Computed values

We ran PBE+D3(BJ) on rhombohedral CdH₆Pt (R-3m, #166) and found that its hole mass (harmonic mean over directions) is 1.138 m_e.
When a sheet of Pb2SSe (+1% biaxial strain in its plane) is calculated with vdW-DF-cx (remark: doubtful), the hole mass (harmonic mean over directions) is 0.195 m_e.
When tetragonal Se₂Zn₃ (P4mm, #99) is calculated with GGA-PBE (remark: doubtful: it relaxed to a cell whose proportions differ from the given one's by over 8%), the hole mass (harmonic mean over directions) is 0.696 m_e.
We ran GGA-PBEsol on monoclinic Pb₂Se₄Si (P2₁/c, #14) (remark: doubtful) and found that its hole mass (harmonic mean over directions) is 0.510 m_e.